Compound	Space group	Method	Reflectance (450 nm) [%]	Reflectance (550 nm) [%]	Reflectance (633 nm) [%]	Reflectance (650 nm) [%]
tetragonal GdSi$_2$	-	r²SCAN	53	57	64	65
Zr$_3$Al	No. 223	r²SCAN	64	59	64	63
TiNb$_2$Ge$_6$	No. 21	r²SCAN	57	58	58	57
ScPd$_2$Al$_2$	No. 12	r²SCAN	43	49	52	52
Ti$_3$TaN	No. 221	r²SCAN	52	54	56	57
Mg$_4$Zn$_2$Ga$_5$	No. 10	r²SCAN	80	86	86	86
CaLaNiRh	No. 38	r²SCAN	54	53	53	53
RuBiAs	No. 14	r²SCAN	49	48	49	49
Y6PtAs2Te3	C2/m	r²SCAN+rVV10	33	27	24	24
Ir$_2$Ge$_5$	No. 15	r²SCAN	47	44	46	46
CrCu$_7$	No. 225	r²SCAN	57	67	70	70
Au$_7$Bi$_2$	No. 166	r²SCAN	55	57	64	65
Ca3Pd4Al4	I-43m	r²SCAN	50	62	66	66
La$_2$Pd$_2$GeP	No. 187	r²SCAN	38	38	42	43
NiZn$_2$	No. 63	r²SCAN	48	57	62	63
Sc$_8$GeAs$_3$Se$_4$	No. 166	r²SCAN	33	34	34	34
BaPd$_2$In	No. 194	r²SCAN	43	45	52	53
Ir2FeAl	P4/mmm	r²SCAN	52	56	56	55
Ti5Al2C3	R-3m	r²SCAN	48	45	46	46
BaRuZn2Ga	P4/mmm	r²SCAN	34	36	33	33
Hf$_3$Ir$_2$Zn	No. 123	r²SCAN	43	53	57	59
CaZr$_2$Pd$_3$	No. 123	r²SCAN	33	45	56	55
SrZnAs$_2$	No. 62	r²SCAN	42	37	35	34
TiMnCo2Ir2Ga2	P-4m2	r²SCAN	54	52	50	50